Calculated properties

chromium sulfide CrS2 in No. 160 / r²SCAN+rVV10 / G-modulus: 30.1 GPa / Young's modulus (Y): 72.6 GPa / Poisson's coefficient ν: 0.21 / density: 3.80 g/cm³ / bulk modulus B: 32.5 GPa / A^U: 4.5